DFT results

We ran HSE06 on a defect pair of a substitutional Pt impurity and Na at an interstitial site in silicon-I (charge 0, spin 1/2, about C1 symmetry, nucleus: Pt with 4 Si at 2.32 to 2.38 Å and 1 Na at 2.67 Å, part of the defect and with the most spin) (remark: transition-metal guests' couplings missed their lab check; the ground state is unsure; much of the isotropic part may be the PAW potential's error; the orbital term is left out, and may be large) and found that its ¹⁹⁵Pt principal hyperfine coupling constant (smallest in magnitude) is 206 MHz, its intermediate-magnitude principal value of the ¹⁹⁵Pt hyperfine tensor is -501 MHz, its largest-magnitude principal ¹⁹⁵Pt HFCC is -552 MHz and its core contribution to the ¹⁹⁵Pt Fermi-contact term (A_1c) is -91.3 MHz.